First-principles data

With PBEsol ΔSCF on r2SCAN+rVV10 geometries, we obtain for a surface Ta atom (bonded to 3 N, and to Cl of the adsorbate; level with the adsorbate-free surface's top heavy atom; one of 5 alike) beside reacted HfCl4 (split into Cl2Hf (on Ta) and 2 × Cl (on Ta)) on bare θ-TaN(0001), ending in Ta (surface concentration Γ = 1.12 nm⁻²) (remark: its lab check passed, but had no case like this; the surface is metastable, as it has a lower form; other products may be lower) a Ta 4f7/2 core-level shift with respect to the substrate line of -0.60 eV.